DFT results

Compound	Space group	System	Functional	Remark	Result
TiMoCo2	Cmmm	-	GGA-PBEsol	-	density of states within about 0.2 eV of the Fermi level 1.041 states/eV per atom; mean Fermi velocity 3.398 10⁵ m/s
rhombohedral Zn2PBr	R3m	-1% biaxial strain in the (0001) plane	PET-MAD-S 1.6+D3(BJ) (machine-learned potential)	-	volume 22.7 Å³/atom
orthorhombic ZrVSi2	Pmn21	+1.8% shear strain between [001] and [010]	DFT-LDA	-	mean distance to the nearest neighbour 2.476 Å; shortest distance from Zr to its first shell of neighbours 2.639 Å; longest distance from Zr to its first shell of neighbours 2.911 Å
L10 TiGa	P4/mmm	-	PW91	-	volume 15.8 Å³/atom
monoclinic IrCoNi2Si8	P2/m	-	GGA-PBE	-	density of states within about 0.4 eV of the Fermi level 0.231 states/eV per atom
monoclinic MgAlSe2I	P2/m	+3.6% shear strain between [001] and [010]	TPSS	-	energy relative to the unstrained cell 1.177 meV/atom; shear stress 0.377 GPa
hexagonal Cu3Ge (copper germanide)	P-6m2	-1.5% biaxial strain in the (0001) plane	GGA-PBE	-	theoretical band gap 0.00 eV
trigonal Ca2PbH6	P-3m1	-	GGA-PBEsol	doubtful	density of states within about 0.2 eV of the Fermi level 0.068 states/eV per atom
CaBe2As2	P-3m1	+1% uniaxial strain along [0001]	GW (G0W0 from PBEsol)	-	theoretical smallest direct gap 2.214 eV
orthorhombic Ta2NbCN2	Imm2	-2% biaxial strain in the (001) plane	PET-OMat-S (machine-learned potential)	-	energy relative to the unstrained cell 16.96 meV/atom; mean in-plane stress, positive in tension -11.84 GPa
hexagonal RbSr2AsBr2	P-6m2	-	r²SCAN	-	hole mass (harmonic mean over directions) 0.869 m_e; shear modulus (Hill average) 14.09 GPa; Young's modulus (Hill average) 35.60 GPa; elastic constant C11 45.36 GPa; elastic constant C12 19.93 GPa
tetragonal Hf2ZrTiO8	P-42m	-	r²SCAN	doubtful: it includes the strain energy of another functional's geometry	formation energy -3.71 eV/atom
orthorhombic Cr2Ni3B6	Amm2	-	GGA-PBE	-	formation energy -0.33 eV/atom
Hf3S4Se2	-	2D sheet, +0.75% biaxial strain in its plane	HSE06@PBE	-	electron affinity 4.58 eV
Cr3Si-type Mo3Pt	-	+2% biaxial strain in the (111) plane	EAM (force field)	-	energy relative to the unstrained cell 14.54 meV/atom; mean in-plane stress, positive in tension 7.230 GPa
hexagonal Ga2SeS	P63mc	-1% uniaxial strain along [1-100]	PBE+D3	-	hole mass (harmonic mean over directions) 0.321 m_e; energy relative to the unstrained cell 0.692 meV/atom; uniaxial stress, positive in tension -0.867 GPa